Crystal  Symmetry  Case  Method  Remark  Result
garnet-type calcium scandium germanate  -  at 300 K  r²SCAN  -  median free path of the heat carriers 52 nm; median heat-carrier speed 3.9 km s⁻¹; median lifetime of heat-carrying phonons 13 ps
CuNiAuO4  #74  -  r2SCAN+U  -  main component Vzz of the EFG tensor at Au -11.9 ×10²¹ V/m²; Au quadrupolar asymmetry parameter ηQ 0.49; Au quadrupolar coupling constant CQ (absolute value) 157 MHz; highest ν_NQR(Au) 81.6 MHz
RbGdBeSe3  #63  -  r2SCAN+rVV10  -  Néel point 3.4 K
NaBa4Sb3O12  #229  potassium incorporated on the barium sublattice (K_Ba), in the growth that favours it most  r2SCAN with HSE06 band edges  further charges may be stable  formation energy with the Fermi level at midgap 0.73 eV
thorium nitride fluoride  #166  interstitial thorium (Th_i), in the growth that favours it most  r2SCAN with HSE06 band edges  further charges may be stable  formation energy E_f of the defect with charge +3 for a Fermi level at the top of the valence band 0.11 eV
europium(II,III) sulfide  #220  -  r²SCAN  -  plasma energy 0.71 eV; RMS Fermi velocity 0.55 ×10⁵ m/s; interconnect figure of merit ρλ 59.9 ×10⁻¹⁶ Ω m²
Cu2BeSiTe4  #121  silicon vacancy (V_Si)  HSE06  further charges may be stable  (3−/2−) charge transition level above the VBM 0.75 eV; (3−/2−) charge transition level below the CBM 0.07 eV
La3RhAuO  #11  -  r²SCAN  -  main component Vzz of the EFG tensor at Au 12.5 ×10²¹ V/m²; Au quadrupolar asymmetry parameter ηQ 0.36; Au quadrupolar coupling constant CQ (absolute value) 165 MHz; highest ν_NQR(Au) 84.1 MHz
α-PbO2  Pbcn  -  HSE06 + spin-orbit coupling  -  intrinsic Seebeck coefficient at 300 K with DOS scattering -349 uV/K; intrinsic Seebeck coefficient at 600 K with DOS scattering -153 uV/K; intrinsic Seebeck coefficient at 900 K with DOS scattering -98 uV/K
TaNiIrGa  #119  193Ir Mössbauer effect  r²SCAN  -  Mössbauer quadrupole splitting of iridium -0.71 mm/s; main component Vzz of the EFG tensor at Ir -4.63 ×10²¹ V/m²; Ir quadrupolar asymmetry parameter ηQ 0.00
amorphous La2Hf2O7  -  interstitial Cl, mean over sites, Fermi level at the valence band's top, against Cl2 molecules  HSE06  this method failed its lab check; a learned potential made the glass  formation energy in charge state 0 1.19 eV; formation energy in charge state -1 2.09 eV
Ba2Ag2Ga  #12  -  r²SCAN  -  shortest Ag–Ga distance 2.68 angstrom; shortest Ba–Ag distance 3.38 angstrom
Fe2As3Te  Pm  -  r2SCAN + spin-orbit coupling  -  MCA constant 0.29 MJ/m³; MCA energy 0.092 meV per magnetic atom
V4Cr3Ir  #123  -  r²SCAN  -  spin-wave stiffness constant D 9480 meV Å²; A_exch 25 pJ/m
PaIrAl5  #123  193Ir Mössbauer effect  r²SCAN  -  Mössbauer quadrupole splitting of iridium -0.76 mm/s; main component Vzz of the EFG tensor at Ir -4.96 ×10²¹ V/m²; Ir quadrupolar asymmetry parameter ηQ 0.00
La2CuZnO6  #148  -  r²SCAN  -  elastic stiffness constant C15 5.9 GPa